First-principles data

the ligand exchange [Cu(H$_{2}$O)$_{4}$]⁺ + CH$_{5}$N → [Cu(CH$_{5}$N)(H$_{2}$O)$_{3}$]⁺ + H$_{2}$O in water (ligand, in any protonation state: methylamine) was studied in DLPNO-CCSD(T)/CBS//B3LYP-D4 plus ωB97M-V/SMD solvation with no outer waters (remark: the same calculation in ωB97M-V/SMD missed its lab check; the method's mean absolute error on like measurements is 9.5 log units), where its log10 of the binding constant at 25 °C equals 7.6.
the solution-phase equilibrium C$_{5}$H$_{7}$O$_{2}$⁻ + [Mg(H$_{2}$O)$_{6}$]²⁺ ⇌ [Mg(C$_{5}$H$_{7}$O$_{2}$)(H$_{2}$O)$_{4}$]⁺ + 2 H$_{2}$O (solvent: water) (ligand, in any protonation state: acetylacetonate) was studied in r2SCAN-D4/SMD//B3LYP-D4 with 12 explicit outer waters (remark: the same calculation in ωB97M-V/SMD missed its lab check; the method's mean absolute error on like measurements is 1.9 log units), where its log10 of the binding constant at 25 °C equals 8.8.
the aqueous equilibrium [In(H2O)6]³⁺ + C3H10N2 ⇌ [In(C3H11N2)(OH)(H2O)4]³⁺ + H2O (ligand, in any protonation state: 1,3-diaminopropane) was studied in PBE0-D3(BJ)/SMD//B3LYP-D4 with 12 explicit outer waters (remark: the same calculation in ωB97M-V/SMD missed its lab check; the method's mean absolute error on like measurements is 2.2 log units), where its log10 of the binding constant at 25 °C equals 13.1.
F⁻ binding to [InF$_{2}$(H$_{2}$O)$_{4}$]⁺ in water (giving [InF$_{3}$(H$_{2}$O)$_{3}$] + H$_{2}$O) was studied in r2SCAN-D4/SMD//B3LYP-D4 with 12 explicit outer waters (remark: the same calculation in ωB97M-V/SMD missed its lab check; the method's mean absolute error on like measurements is 1.9 log units), where its log10 of the binding constant at 25 °C equals 2.2.
Within ωB97M-V/SMD//B3LYP-D4 with no outer waters, the reaction [Mg(H$_{2}$O)$_{6}$]²⁺ + C$_{2}$H$_{6}$O$_{7}$P$_{2}$²⁻ ⇌ [Mg(C$_{2}$H$_{6}$O$_{7}$P$_{2}$)(H$_{2}$O)$_{4}$] + 2 H$_{2}$O in aqueous solution (ligand, in any protonation state: 1-hydroxyethane-1,1-diphosphonate) (remark: this method missed its lab check; the method's mean absolute error on like measurements is 8.1 log units) is found to have a log10 of the binding constant at 25 °C of 12.3 and a standard Gibbs energy of reaction at 25 °C of -70.4 kJ/mol.
the aqueous equilibrium [CeF6]²⁻ + F⁻ ⇌ [CeF7]³⁻ was studied in PBE0-D3(BJ)/SMD//B3LYP-D4 with 12 explicit outer waters (remark: the same calculation in ωB97M-V/SMD missed its lab check; the method's mean absolute error on like measurements is 2.2 log units), where its log10 of the binding constant at 25 °C equals -1.0.
the aqueous equilibrium [Fe(C2O4)(H2O)4]⁺ + C2O4²⁻ ⇌ [Fe(C2O4)2(H2O)2]⁻ + 2 H2O (ligand, in any protonation state: oxalate) was studied in PBE0-D3(BJ)/SMD//B3LYP-D4 with no outer waters (remark: the same calculation in ωB97M-V/SMD missed its lab check; the method's mean absolute error on like measurements is 8.8 log units), where its log10 of the binding constant at 25 °C equals 20.4.
Within PBE0-D3(BJ)/SMD//B3LYP-D4 with 12 explicit outer waters, the aqueous complexation reaction [Cr(H$_{2}$O)$_{6}$]³⁺ + NO$_{3}$⁻ = [Cr(NO$_{3}$)(H$_{2}$O)$_{5}$]²⁺ + H$_{2}$O (ligand, in any protonation state: nitrate) (remark: the same calculation in ωB97M-V/SMD missed its lab check; the method's mean absolute error on like measurements is 2.2 log units) is found to have a log10 of the binding constant at 25 °C of -2.2.